{"formula": "Fe2Rh5Al", "sg": "Pbam", "xc": "r2SCAN", "nearest neighbours (Rh–Al) [Å]": 2.48, "nearest neighbours (Fe–Rh) [Å]": 2.56}
{"formula": "CaAu4Ga2Sn", "sg": "R-3m, rhombohedral", "xc": "r2SCAN", "nearest neighbours (Au–Ga) [Å]": 2.54, "nearest neighbours (Au–Sn) [Å]": 2.90, "nearest neighbours (Ca–Au) [Å]": 3.15}
{"formula": "Ca2Ag5Au4", "sg": "Fmmm, orthorhombic", "xc": "r2SCAN", "nearest neighbours (Ag–Ag) [Å]": 2.70, "nearest neighbours (Ag–Au) [Å]": 2.77, "nearest neighbours (Ca–Au) [Å]": 3.15}
{"formula": "KHf2(PO4)3", "sg": "R-3c, rhombohedral", "xc": "r2SCAN", "nearest neighbours (P–O) [Å]": 1.53, "nearest neighbours (Hf–O) [Å]": 2.05, "nearest neighbours (K–O) [Å]": 2.81}
{"formula": "NiRu2PtAl4", "sg": "R-3m, rhombohedral", "xc": "r2SCAN", "nearest neighbours (Ni–Al) [Å]": 2.51, "nearest neighbours (Ru–Al) [Å]": 2.51, "nearest neighbours (Pt–Al) [Å]": 2.59}
{"formula": "Ba2LaPtO6", "sg": "Fm-3m, cubic", "xc": "r2SCAN", "nearest neighbours (Pt–O) [Å]": 1.97, "nearest neighbours (La–O) [Å]": 2.32, "nearest neighbours (Ba–O) [Å]": 3.04}
{"formula": "La4NiZn", "sg": "F-43m, cubic", "xc": "r2SCAN", "nearest neighbours (La–Ni) [Å]": 2.89, "nearest neighbours (Zn–Zn) [Å]": 2.91, "nearest neighbours (La–Zn) [Å]": 3.48}
{"formula": "Hf2Co2Pt", "sg": "P4/mbm", "xc": "r2SCAN", "nearest neighbours (Co–Co) [Å]": 2.31, "nearest neighbours (Hf–Co) [Å]": 2.54, "nearest neighbours (Co–Pt) [Å]": 2.73}
{"formula": "KDyGe2O6", "sg": "C2/c, monoclinic", "xc": "r2SCAN", "nearest neighbours (Ge–O) [Å]": 1.72, "nearest neighbours (Dy–O) [Å]": 2.18, "nearest neighbours (K–O) [Å]": 2.75}
{"formula": "RbMn3AlO8", "sg": "Cm, monoclinic", "xc": "r2SCAN+U", "nearest neighbours (Mn–O) [Å]": 1.83, "nearest neighbours (Al–O) [Å]": 1.87, "nearest neighbours (Rb–O) [Å]": 2.88}
{"formula": "CdRhPuO6", "sg": "P-31c, trigonal", "xc": "r2SCAN", "nearest neighbours (Rh–O) [Å]": 2.01, "nearest neighbours (Pu–O) [Å]": 2.03, "nearest neighbours (Cd–O) [Å]": 2.28}
{"formula": "C16H15BrCl3NO2", "sg": "P-1, triclinic", "xc": "r2SCAN+rVV10", "nearest neighbours (C–Cl) [Å]": 1.76, "nearest neighbours (C–Br) [Å]": 1.91}
{"formula": "BaAgGa", "sg": "P2_13, cubic", "xc": "r2SCAN", "nearest neighbours (Ag–Ga) [Å]": 2.54, "nearest neighbours (Ba–Ag) [Å]": 3.39}
{"formula": "Ba5Cd2As4O2", "sg": "C2/m, monoclinic", "xc": "r2SCAN+rVV10", "nearest neighbours (As–As) [Å]": 2.51, "nearest neighbours (Ba–O) [Å]": 2.56, "nearest neighbours (Cd–As) [Å]": 2.73}
{"formula": "CaRu2Zn2B", "sg": "P4/mmm", "xc": "r2SCAN", "nearest neighbours (Ru–B) [Å]": 2.09, "nearest neighbours (Zn–Zn) [Å]": 2.52, "nearest neighbours (Ca–B) [Å]": 2.70}
{"formula": "Cs2SnAs2O6", "sg": "P-3m1, trigonal", "xc": "r2SCAN", "nearest neighbours (As–O) [Å]": 1.78, "nearest neighbours (Sn–O) [Å]": 2.11, "nearest neighbours (Cs–O) [Å]": 3.21}